Simulation summary

1. C11H7Co2N3O7 [P-1]: r2SCAN+rVV10 energy above the ground-state hull 179 meV atom⁻¹, cohesive energy (E_coh) 5.36 eV/atom, density 2.31 g cm⁻³